With HSE06 on r2SCAN geometries, we obtain for an H atom (neighbours Zn at 1.66 Å (which has 4 O); nearest O at 2.10 and 2.19 Å) at interstitial H (charge 0; as H on metal; nearest metals Zn at 1.7 Å, Ga at 2.2 Å, Ga at 2.7 Å, In at 2.9 Å and Zn at 3.2 Å) in amorphous InGaZnO4 generated with a cooling rate of 3 K/ps (remark: a learned potential made the glass; this form is never the stable one in HSE06) a one-third of the trace of the ¹H hyperfine tensor of 867 MHz, a principal value of A(¹H) with the smallest magnitude of 864 MHz, a ¹H hyperfine coupling tensor principal component (intermediate in magnitude) of 866 MHz and a principal ¹H hyperfine coupling constant of greatest magnitude of 869 MHz.